Computed values

[HISS] Ni4GeSi3 (Pmn21), (100) surface, 8.3 Å film: density of states within about 0.2 eV of the Fermi level = 0.277 states/eV per atom
[r2SCAN meta-GGA] monoclinic O4PtRu(010) surface (#14), 6.7 Å slab: density of states within about 0.2 eV of the Fermi level = 0.766 states/eV per atom
[OFR2] rhombohedral NiSe (#166), 2D sheet, 1L: density of states within about 0.2 eV of the Fermi level = 0.811 states/eV per atom
[DFT (PBEsol)] rhombohedral Pd2Te3(11-20) surface (#166), 4.0 Å slab: density of states within about 0.2 eV of the Fermi level = 0.400 states/eV per atom
[HSE06 hybrid DFT] tetragonal CoIr5Rh4 (#123): density of states within about 0.2 eV of the Fermi level = 0.718 states/eV per atom, spin polarisation near the Fermi level = 1.93 %, largest spin moment on one atom = 2.208 μB
[HSE06 hybrid DFT] tetragonal Nb2Si2Ta(100) surface (#127), 13.4 Å slab: density of states within about 0.2 eV of the Fermi level = 0.364 states/eV per atom
[MVS] orthorhombic AuB2Zr2(110) surface (#65), 12.2 Å slab: density of states within about 0.2 eV of the Fermi level = 0.460 states/eV per atom
[r2SCAN+D4] cubic Al(001) surface (#213), 10.4 Å slab: density of states within about 0.2 eV of the Fermi level = 0.406 states/eV per atom
[HSEsol] rhombohedral AlAu2Ca(11-20) surface (#166), 8.9 Å slab (remark: doubtful): density of states within about 0.2 eV of the Fermi level = 0.527 states/eV per atom
[HSE06 hybrid DFT] tetragonal LaNi4Zn2(101) surface (#139), 11.7 Å slab: density of states within about 0.2 eV of the Fermi level = 0.335 states/eV per atom
[DFT-LDA] rhombohedral AlCa4Ga2 (#166): density of states within about 0.2 eV of the Fermi level = 0.614 states/eV per atom
[HSEsol] Rh3CuZn2, (010) film, about 13 Å thick ({110} on the underlying cubic axes), with Au for the outermost Cu: density of states within about 0.2 eV of the Fermi level = 0.649 states/eV per atom